Computed values

Crystal & Symmetry & observed & Method & Density [g cm⁻³] & Energy above the lowest-energy combination of other phases [meV per atom] & Energy of cohesion [eV/atom] \\
\hline
actinium oxyfluoride & R-3m & AcOF (CaF2 type, Fm-3m): density 8.28 g/cm³ (X-ray density from lattice constants, X-ray diffraction) & DFT-r2SCAN & 8.17 & -59 & 6.55 \\